{"compound": "β-Si₃N₄(0001) functionalized with 6.0 NH₂ and 6.0 NH per square nanometer", "system": "reaction N-H* + N-Si(NH2)3* → (N)2Si(NH2)2* + NH3 (condensation; following N-H* + SiCl4 → N-SiCl3* + HCl and then N-SiCl3* + NH3 → N-SiCl2(NH2)* + HCl and then N-SiCl2(NH2)* + NH3 → N-SiCl(NH2)2* + HCl and then N-SiCl(NH2)2* + NH3 → N-Si(NH2)3* + HCl; the grafted Si is bonded to one NH of the surface), 1.50 nm² cell", "method": "transition-state theory on HSE06-D3(BJ)//r²SCAN+rVV10 with a ωB97M-V cluster correction", "remark": "not checked against measurements; a higher saddle may lie on the way", "log10 of the barrier-crossing rate constant (k in s⁻¹) at 100 °C": -16.9, "log10 of the barrier-crossing rate constant (k in s⁻¹) at 200 °C": -10.9, "log10 of the barrier-crossing rate constant (k in s⁻¹) at 300 °C": -7.0, "log10 of the barrier-crossing rate constant (k in s⁻¹) at 400 °C": -4.2}
{"compound": "α-cristobalite SiO₂(101) with 4.9 single Si-OH groups per nm²", "system": "reaction O-Mn(C5H5)* + H2O → O-Mn(OH)* + CpH (co-reactant's ligand exchange; following O-H* + MnCp2 → O-Mn(C5H5)* + CpH; the grafted Mn is bonded to one O and one OH of the surface), 1.63 nm² cell", "method": "transition-state theory on ωB97M-V//r²SCAN+rVV10", "remark": "r2SCAN+rVV10 missed its lab check on barriers; a lower path may exist; the products lie above the transition state; the reference surface isn't in its lowest form; the reference surface relaxed to a lower form", "log10[k(300 °C)/s⁻¹], starting from the adsorbed state": 6.4, "log10[k(400 °C)/s⁻¹], starting from the adsorbed state": 7.4}
{"compound": "Ge(100)-(2×1) fully covered by OH–Ge–Ge–H dimers, all oriented the same way within the row", "system": "etch step (*Ge)2(*GeH)Ge(OH) + HF(g) + HF(g) → (*Ge)2(*GeH)GeF + HF(g) + H2O(g) (HF replacing OH, with a second HF as the proton's relay), at the Ge that starts bonded to O at 1.80, Ge at 2.44, Ge at 2.45 and Ge at 2.52 Å, whose 1.80 Å bond breaks, 1.28 nm² cell", "method": "transition-state theory on r²SCAN+rVV10", "remark": "this method missed its lab check on barriers; the products lie above the transition state", "log base 10 of the per-second reaction rate constant of the adsorbed species at 25 °C": 1.9, "log base 10 of the per-second reaction rate constant of the adsorbed species at 250 °C": 6.8, "log base 10 of the per-second reaction rate constant of the adsorbed species at 600 °C": 9.4}
{"compound": "OH/H-terminated Si₀.₅Ge₀.₅(100) (OH on Si and H on Ge in each dimer, alternating sides of the row)", "system": "etch step (*GeH)(*Si)2Si(OH) + HF(g) + HF(g) → (*GeH)(*Si)2SiF + HF(g) + H2O(g) (HF replacing OH, with a second HF as the proton's relay), at the Si that starts bonded to O at 1.66, Si at 2.35, Si at 2.36 and Ge at 2.47 Å, whose 1.66 Å bond breaks, 1.22 nm² cell", "method": "transition-state theory on HSE06-D3(BJ)//r²SCAN+rVV10", "remark": "r2SCAN+rVV10 missed its lab check on barriers; one random arrangement of the alloy", "log base 10 of the per-second reaction rate constant of the adsorbed species at 25 °C": -5.2, "log base 10 of the per-second reaction rate constant of the adsorbed species at 250 °C": 2.0, "log base 10 of the per-second reaction rate constant of the adsorbed species at 600 °C": 5.8}
{"compound": "otherwise H-covered Si(001)-2×1 with rebonded SB steps", "system": "reaction SbH3(g) → SbH2* + H* (dissociative adsorption) at the two atoms of the upper terrace's last dimer (bare Si and bare Si), 4.73 nm² cell", "method": "transition-state theory on HSE06-D3(BJ)//r²SCAN+rVV10 with a ωB97M-V cluster correction", "remark": "r2SCAN+rVV10 missed its lab check on barriers; a barrierless path may exist; a lower path may exist", "log10[k(800 °C)/s⁻¹], starting from the adsorbed state": 11.8, "log10[k(1000 °C)/s⁻¹], starting from the adsorbed state": 11.9}